At the DFT-PBEsol level, Sc2Ir4SnGe in P4/nmm shows a shear modulus (VRH average) of 90.30 GPa, a VRH Young's modulus of 236.9 GPa, an elastic stiffness constant C11 of 296.1 GPa, an elastic stiffness constant C12 of 179.4 GPa, an elastic stiffness constant C13 of 158.7 GPa and an elastic stiffness constant C33 of 305.6 GPa.

At the hybrid DFT (HSE06) level, FeSbTe in P21/c (+0.75% uniaxial deformation along [100]) shows a calculated min. direct gap of 1.048 eV, a directionally averaged hole effective mass (harmonic mean) of 0.436 mₑ, an E(ε) − E(0) of 0.686 meV atom⁻¹ and a uniaxial stress (tension positive) of 1.530 GPa.

According to N12, SrCuSe2 in Cmcm (remark: doubtful: it includes the strain energy of another functional's geometry) has a formation energy of -0.9 eV atom⁻¹.

According to DFT (r2SCAN), W2Mo2Ni in P1 ((001)-plane biaxial strain: -1.5%) has an a-axis length of 3.155 Å, a unit-cell parameter b of 5.176 Å, a cell length c of 5.011 Å, a ρ_calc of 13.88 g/cm^3, an average nearest-neighbor distance of 2.638 Å and a distance from tungsten to the closest atom in its first coordination shell of 2.634 Å.

At the DFT-PBEsol level, Ca2Ni3As in R-3m (sheared by +3.6% between the [0001] and [11-20] axes) shows an electronic DOS in a window of about ±0.2 eV centered on the Fermi energy of 0.550 states/eV per atom, an E(ε) − E(0) of 2.242 meV atom⁻¹ and a shear stress τ of 1.272 GPa.

According to DFT-PBEsol, AgAl2AsSe2 in I-4m2 has a Debye temperature ΘD from the average sound velocity of 258.2 K.

At the MACE-MPA-0 (machine-learned potential) level, ScAgZnAl in F-43m shows a lowest zone-center optical phonon frequency (negative if imaginary) of 114.1 cm-1.

At the SevenNet-l3i5 (machine-learned potential) level, YCuS2 in P3m1 (remark: without LO-TO splitting) shows a maximum zone-center phonon frequency (no LO-TO splitting) of 341 cm-1.